DFT results

Compound  Space group  Theory  Remark  Mean electron mass [electron masses]
Mg2MnIBr5  Cm, monoclinic  r²SCAN+rVV10  doubtful  2.11